Simulation summary

compound; space group; measured; functional; calculated band gap Eg [eV]
hafnium titanate (HfTiO4); P-4m2; HfTiO4 (orthorhombic, Pbcn): optical gap 3.42 eV (film, annealed, indirect allowed transition, XPS Hf:Ti 0.38:0.62, optical absorption); LAK; 3.0